{"formula": "(0001) hcp Pb surface", "case": "14.6 Å thick", "xc": "EAM (force field)", "surface energy per unit area [J/m²]": 0.35, "expt.": "Pb (Fm-3m): mean surface energy 0.56 J/m² (generally measured just below melting point)"}
{"formula": "HfO2", "sg": "Pca21", "case": "(100) surface, 5.2 Å film", "xc": "DFT (PBEsol)", "ionization potential (IP) [eV]": 7.39}
{"formula": "(11-20) In2GaAl2As5 surface", "sg": "R3m", "case": "8.3 Å thick", "xc": "PBE+D3(BJ)", "ionization potential (IP) [eV]": 5.06}
{"formula": "Al4PAs3", "sg": "Amm2", "case": "neutral native arsenic interstitial, vs. pure elements, 64 atoms/cell", "xc": "DFT-LDA", "remark": "doubtful: it includes the strain energy of another functional's geometry", "defect formation energy [eV]": 3.03}